Simulation summary

Calculations on a C atom (in C4H10Al; bonded to 2 H, C and Al) of reacted AlEt3 (split into C4H10Al (on Ga and O) and C2H5 (on Ga)) on β-Ga₂O₃ (010) surface without adsorbates (coverage 0.73 per nm²) with HSE06 ΔSCF on r²SCAN+rVV10 geometries (remark: not checked against measurements; the surface is metastable, as it has a lower form; other products may be lower) yield a core-level C 1s binding-energy shift (relative to C bonded to 2 H, C and Al in gaseous AlEt3) of 0.09 eV.
With PBEsol (partly with r²SCAN force constants) + T-matrix, we obtain for Ag_Zn in indium gallium zinc oxide (space group R3m) (ordered model, charge +1) (remark: not checked against measurements; the defect's scattering is probably a little low; a charged defect's resonance can depend on the cell's size; the real, disordered material conducts heat much less well) a lowest resonant phonon-scattering frequency (sharp or broad, from the scattering phase shifts) of 2.1 THz.
With RPBE//r²SCAN+rVV10, we obtain for the removal of one surface atom as AlF3(g) on hydroxylated α-Al2O3(1-102), with 4.1 terminal OH and 4.1 bridging OH per nm², after adsorbing 6.6 HF per nm² (1.22 nm² cell) (remark: not checked against measurements; a rebuilt layer, which a real surface needn't reach; an upper bound; the starting surface has a lower form) a removal energy (at the easiest site found, with any ligands taken from the surface) of 3.60 eV.
With RPBE//rev-vdW-DF2, we obtain for the reaction Rh(CH2CHCHCH2)(Cp)* + O* → Rh(cyclo[CCHCHCHCH])(CH2CHCHCH2)* + OH* on Rh(100) (remark: this method puts whole depositions too far uphill; an adsorbate's ring lies on the surface, and has nearly left its metal) a reaction energy (each species adsorbed separately) of -0.97 eV.
With r²SCAN molecular dynamics, we obtain for one impact of a neutral 25 eV Xe atom on Br/Si(100)-(2×1) (two Br per dimer, one on each atom) (incident along the normal, on a line that passes 0.93 Å from Br 2.1 Å above the top and 0.70 Å from Si at the top, slab at 0 K) (remark: one trajectory, not a mean) a greatest depth of the Xe (below the host's highest atom, negative above it) of -1.02 Å, a closest approach of the projectile to any Br atom of 2.06 Å, a closest approach of the projectile to any Si atom of 2.78 Å, a greatest recoil energy of any of the slab's Si atoms of 1.48 eV and a greatest recoil energy of any of the slab's Br atoms of 13.88 eV.
Calculations on the reaction Si-O + H2 → Si-H + H-O of one molecule with one Si-O bond in glassy Si₄O₅N₂ (lowest found in a search over such bonds) with r²SCAN+rVV10 (remark: this method missed its lab check on reaction energies; a learned potential made the glass) yield a reaction energy (from the free gas and the empty glass, negative if favourable) of -0.19 eV.
Calculations on the reactant complex of the gas-phase protolysis YCp3 + CH3OH → Y(CH3O)Cp2 + CpH (singlet) with r²SCAN-D4//ωB97X-D3(BJ) (remark: not checked against measurements) yield an enthalpy at 298 K relative to the separated reactants of -61.3 kJ/mol.
Calculations on a Zn atom (neighbours O at 1.98, 1.99, 1.99 and 2.03 Å; nearest metal Ga at 3.06 Å) in amorphous Ga-Zn-O with Ga:Zn = 5:1 (defect-free, quenched sample 3) with r²SCAN ΔSCF (remark: not checked against measurements; a learned potential made the glass) yield a core-level Zn 2p binding-energy shift (relative to its element's mean in the defect-free film) of -0.03 eV.
With harmonic transition-state theory on r²SCAN+rVV10//rev-vdW-DF2, we obtain for SiCl₃CH₃(ads) → SiCl₂CH₃(ads) + Cl(ads) on C54-TiSi₂(131) (Si/Ti termination, a < b < c) (remark: the same calculation in rev-vdW-DF2 missed its lab check on barriers) a log10 of the forward rate constant in s⁻¹ (200 °C) of 8.7, a log10 of the forward rate constant in s⁻¹ (300 °C) of 9.3, a log10 of the forward rate constant in s⁻¹ (400 °C) of 9.8, a log10 of the backward rate constant in s⁻¹ (300 °C, per site at unit coverages) of -8.7 and a log10 of the reaction probability per collision from the gas (300 °C) of 0.0.
Calculations on the aqueous equilibrium [Ga(H2O)6]³⁺ + C8H4O4²⁻ ⇌ [Ga(C8H4O4)(H2O)4]⁺ + 2 H2O (ligand, in any protonation state: phthalate) with r²SCAN-D4/SMD//B3LYP-D4 with no outer waters (remark: the same calculation in ωB97M-V/SMD missed its lab check; the method's mean absolute error on like measurements is 10.1 log units) yield a log10 of the binding constant at 25 °C of 20.8.
Calculations on W diffusion in bulk Cu with r2SCAN (remark: this method missed its lab check) yield an energy of the substitutional W above the most stable state of W there of 0.00 eV and an energy of the pair of substitutional W and a vacancy on Cu sites above the most stable state of W there of 1.12 eV.
With r²SCAN ΔSCF on r²SCAN+rVV10 geometries, we obtain for a Cl atom (bonded to Nb; Cl-Nb 2.28 Å; one of 2 alike) of intact adsorbed NbCl5 on Ir(111), with a quarter layer of O in fcc hollows (2×2) (coverage 0.98 per nm²) (remark: its lab check passed, but had no case like this; partly dissociated, with a bond stretched by over 18%; at best metastable, as a reacted form is lower; a bond of the surface opens) a core-level Cl 2p3/2 binding energy (from the Fermi level, calibrated to one measured line) of 197.93 eV.
Calculations on polar orthorhombic (Pca21) HfO2 with Er on 6.25% of the cation sites and compensating vacancies on 1.56% of the O sites ((001) film at +2% biaxial strain, one quasi-random Hf30Er2O63 cell, uniform polarization reversal with the polar and spacer layers swapping roles) with r²SCAN+rVV10 (remark: this method missed its lab check; the path passes a structure below both polar states; probably an upper bound; real films switch at far lower fields) yield an intrinsic coercive field from the path's steepest slope (forward) of 28.4 MV/cm and an intrinsic coercive field from the path's steepest slope (backward) of 33.2 MV/cm.
Calculations on C_La in hexagonal lanthanum oxide (space group P-3m1) (net spin 1 μB at charge -2 and 2 μB at charge -3, in a metastable form at charge -3) with DD-r²SCAN (remark: it has rearranged away from the named sites; one charge is never the lowest (negative U); the same atoms are lower as another defect; one vibration describes it poorly; the host also self-traps holes; such values missed their lab check) yield an emission width at 0 K (hole capture at charge -3) of 0.42 eV.
Calculations on the gas-phase protolysis WH2Cp2 + (CH3)2NNH2 → WH(CH3N(CH3)NH)Cp2 + H2 with ωB97X-D3(BJ) yield a reaction entropy at 298 K and 1 bar of -58.3 J/(mol K) and a zero-point contribution to the reaction enthalpy of -21.7 kJ/mol.
Calculations on an O atom (bonded to 2 In and 1 Ga; 2.74 Å from the defect) at interstitial H (charge +1; as a hydroxyl; nearest metals Zn at 2.4 Å, Ga at 2.5 Å, Zn at 2.5 Å, In at 2.9 Å and In at 3.1 Å) in amorphous In-Ga-Zn-O (In:Ga:Zn = 3:2:1) with r2SCAN (remark: such values missed their lab check; a learned potential made the glass) yield a quadrupole coupling C_Q of ¹⁷O of 4.34 MHz and a field-gradient asymmetry η of 0.44.